Computed values

Task: estimate the r2SCAN result for Al substituting for As in La4BiAs2 (space group P21/m) (1 in 8).
Answer: ΔE$_{sub}$ 3.6 eV

Q: What does r2SCAN+rVV10 give for Mn substituting for Co (next to 3 Ga and 6 Zr) in Zr3Co2Ga4 (space group P-6) (1 in 6)?
A: The ΔE$_{sub}$ is 1.0 eV.

Q: What does r2SCAN+SOC give for Li$_{\mathrm{Pd}}$ in Nb$_2$Pd$_4$InGa (space group Pmmm) (1 of 16 replaced) (remark: doubtful: it includes the strain energy of another functional's geometry)?
A: The ΔE$_{sub}$ is 0.8 eV.

Q: What does PBEsol give for Zn$_{\mathrm{Al}}$ (site 1 of 5) in Ti$_3$Ru$_8$Al$_5$ (space group I4mm) (1 of 10 replaced)?
A: The ΔE$_{sub}$ is 1.7 eV.

Task: estimate the PBEsol result for Cd$_{\mathrm{Zn}}$ in ZnIn$_2$S$_2$Se$_2$ (space group P1) (1 of 5 replaced).
Answer: ΔE$_{sub}$ 0.3 eV

Q: What does HSE06 give for C$_{\mathrm{B}}$ in Ta$_5$GaB$_2$ (space group Fmmm) (1 of 8 replaced) (remark: doubtful: it includes the strain energy of another functional's geometry)?
A: The ΔE$_{sub}$ is 0.9 eV.

Q: What does HSE06 give for Sn$_{\mathrm{Sb}}$ (4-fold site) in Y$_2$Ni$_4$GeSb$_3$ (space group P$\bar{4}$m2) (1 of 12 replaced)?
A: The ΔE$_{sub}$ is 0.1 eV.

Task: estimate the r2SCAN result for Pb substituting for Sn (6-fold site) in SrRuSn3 (space group I4mm) (1 in 15).
Answer: ΔE$_{sub}$ 0.4 eV